Crystal & Space group & Theory & ⟨d⟩ from the Cu site to its 12 NNs [Å] \\
\hline
CuAl₃ & C2/m & r²SCAN & 2.734 \\